Computed values

compound, symmetry, method, remark, average electron effective mass [mₑ]
HfSi2GeO8, No. 35, GGA-PBEsol, -, 0.43
Ba2TiOS3, No. 71, MS-PBEl, doubtful, 0.74
Cs3AgMoWO8, P3m1, rSCAN, -, 1.43
cesium rubidium sulfide CsRbS, No. 131, GGA-PBEsol, -, 0.34
ZnAlPO, No. 29, r²SCAN, -, 0.26
AgHg2GaS4, I-42m, r2SCAN+SOC, -, 0.09
cesium silver yttrium chloride CsAg2YCl6, No. 148, GGA-PBEsol, -, 0.48
Al3P2As, No. 21, GGA-PBEsol, -, 0.30
Na2HgGeSe4, No. 121, r²SCAN, -, 0.39
BaAg2SiSe4, I222, GGA-PBEsol, doubtful: the gap is so narrow that the bands may be inverted, 0.20
SiTeS, I212121, TASK, -, 0.60
strontium phosphide Sr3P2, No. 12, r²SCAN, -, 0.25
Sr2ZnSeO6, No. 225, sX-LDA, -, 0.28
MgBi2O6, C2/m, r²SCAN, -, 0.22
In6Al2P5As3, No. 8, HSE, -, 0.09
ordered Rb2S0.5Se0.5, No. 123, MS-B86bl, -, 0.37
ordered InP0.25As0.75, No. 121, r²SCAN, -, 0.02
rubidium potassium aluminum fluoride RbKAlF5, No. 47, DFT-LDA, -, 0.94
TiSi3C4, No. 156, GFN1-xTB (tight binding), -, 1.76
magnesium cadmium zinc telluride MgCdZn4Te6, No. 156, GGA-PBEsol, -, 0.09
barium aluminum tantalum oxide Ba2AlTaO6, No. 225, TASK, -, 0.93
lanthanum gold sulfide LaAuS2, No. 166, r²SCAN, -, 0.78
CdHg2ZnTe4, P-4m2, r²SCAN, -, 0.03
silver sodium tin bromide AgNaSn2Br6, No. 146, GGA-PBEsol, -, 0.68